First-principles data

crystal & symmetry & system & theory & remark & result \\
\hline
MgCd4ZnTe6 & P3m1, No. 156 & substitutional Sb on the Te site (site 5 of 6), 16.7% Sb & PBEsol & doubtful & total spin moment per cell 0.161 μB; maximum local spin moment 0.067 μB \\
Bi3InSe6 & Cm, No. 8 & substitutional Si on the Bi site (site 1 of 3), 1 in 9 & rVV10 & doubtful: the moment doesn't fit the electron count, so bands are partly filled on this k-mesh & total spin moment per cell 0.556 μB; maximum local spin moment 0.117 μB \\
Cs2SiF6 & Fm-3m & Al substituting for Si, 1 in 4 & PBEsol & - & total spin moment per cell 0.995 μB; maximum local spin moment 0.135 μB \\
La2YLuO6 & P2_1/c, No. 14 & substitutional Ti on the Lu site, 1 in 4 & PBEsol & - & total spin moment per cell 1 μB; maximum local spin moment 0.595 μB \\
gaspéite (NiCO3) & - & neutral native O interstitial, 40-atom cell & PBEsol & not the ground state & total spin moment per cell 16 μB; maximum local spin moment 1.592 μB \\
Ba4SbBiO & I4mm, No. 107 & substitutional Te on the Sb site, 1 in 5 & AK13 & doubtful & total spin moment per cell 0.250 μB; maximum local spin moment 0.028 μB \\
Li8PtO6 & R-3 & Mn substituting for Li (12-fold site), 12.5% Mn & N12 & - & total spin moment per cell 4 μB; maximum local spin moment 3.370 μB \\
Rb2Zn3O4 & C2/c, No. 15 & neutral Rb vacancy, 36-atom cell & PBEsol & doubtful & total spin moment per cell 0.368 μB; maximum local spin moment 0.029 μB \\
BaCo3NiO8 & R-3m & Ir substituting for Ni, 1 in 4 & HISS & - & total spin moment per cell 5 μB; maximum local spin moment 1.119 μB \\
ceria (CeO2) & Fm-3m, No. 225 & substitutional Na on the Ce site, 1 in 16 & r2SCAN & - & total spin moment per cell 3 μB; maximum local spin moment 0.303 μB \\
MgVO3 & Cmcm, No. 63 & substitutional Ni on the vanadium site, 25% Ni & MS0 & - & total spin moment per cell 5 μB; maximum local spin moment 1.872 μB \\
Sn2GeSiO8 & Imm2, No. 44 & substitutional W on the Sn site (site 2 of 2), 1 in 8 & PBEsol & doubtful & total spin moment per cell 0.325 μB; maximum local spin moment 0.139 μB \\
VCu5Al2 & Pmmm & neutral Cu-on-V antisite, 32-atom cell & PBEsol & doubtful & total spin moment per cell 1.633 μB \\
WMo2VSe8 & P3m1, No. 156 & substitutional Ta on the Mo site (site 2 of 2), 1 in 6 & HSE06 & - & total spin moment per cell 2.765 μB; maximum local spin moment 1.256 μB \\
ZnAl2O4 spinel & Fd-3m, No. 227 & substitutional Zr on the Zn site, 1 in 8 & AM05 & doubtful: the moment doesn't fit the electron count, so bands are partly filled on this k-mesh & total spin moment per cell 1.48 μB; maximum local spin moment 1.032 μB \\
post-perovskite NaZnF3 & - & neutral H interstitial, 30-atom cell & r2SCAN & doubtful & total spin moment per cell 0.259 μB; maximum local spin moment 0.059 μB \\